According to r2SCAN+rVV10, TaHfTe2Se2 (space group No. 8) has a mean distance from Te to its 3 nearest neighbours of 2.835 Å.

At the r2SCAN meta-GGA level, PdCuTe2Se2 (space group P2) (2 + 2 superlattice) shows a mean distance from Te to its 3 nearest neighbours of 2.712 Å and a mean distance from Se to its 3 nearest neighbours of 2.543 Å.

At the DFT (PBEsol) level, SnZrS2Te2 (space group No. 9) shows a mean distance from Te to its 3 nearest neighbours of 2.968 Å.